We ran PBEsol on ZrAg₃NaSeS₃ (space group R3m) and found that its static dielectric constant is 7.4.
When the point defect Br(S) (site 2 of 3) in wurtzite-stannite CdCu₂GeS₄ (1/16 substitution) is calculated with r²SCAN, the substitution energy is 1.08 eV.
When Mg3Y2Cu (space group P63/mmc) is calculated with SG4 (remark: doubtful: it includes the strain energy of another functional's geometry), the formation energy is -0.05 eV/atom.
We ran MACE-MPA-0+D3(BJ) (machine-learned potential) on the point defect Mo(Cu) in stannite SnHgCu₂Se₄ (space group I4̄2m) (1/8 substitution) and found that its substitution energy is 1.79 eV.
We ran r²SCAN on the point defect Zr(Ti) (next to 3 In, 8 Pd and 3 Ti) in InPd₃Ti₂ (space group P3̄m1) (1/12 substitution) and found that its lattice constant a is 4.506 Å, its lattice constant c is 11.24 Å, its mean distance from the doped site to its 14 nearest neighbours is 3.002 Å and its change in volume per atom is 1.050 %.
We ran PBEsol on the (100) surface of ScGa (space group Cmcm) (15.8 Å film) and found that its density of states within about 0.2 eV of the Fermi level is 0.945 states/eV per atom.
We ran optPBE-vdW on the GaAuZr(112̄0) surface (space group P6₃mc) (6.5 Å slab) (remark: doubtful: it includes the strain energy of another functional's geometry) and found that its surface energy is 1.62 J/m2.
When YSbS₃ (space group P2₁/m) is calculated with HSE06 (remark: doubtful), the electron effective mass is 0.77 m_e.
When the GaIn₂Te₂Se(100) surface (space group I4mm) (6.3 Å slab) is calculated with PBEsol, the work function is 4.53 eV.
When the UNa₂O₄(100) surface (space group Pbam) (8.5 Å slab) is calculated with r²SCAN, the ionization potential is 5.99 eV.
We ran r2SCAN+rVV10 on the point defect V(Rh)⁰ in RhIr₂Cr (space group P4/mmm) (32-atom supercell) (remark: doubtful) and found that its net spin moment of the cell is 12.52 μB.
We ran HSE06 on the point defect Cd(Al) (site 2 of 2) in Al₂GaSc₂N₅ (space group R3m) (1/8 substitution) and found that its theoretical widest gap near the Fermi level is 1.911 eV, its theoretical gap between filled and empty levels is 0.000 eV, its net spin moment of the cell is 1 μB and its largest spin moment on one atom is 0.106 μB.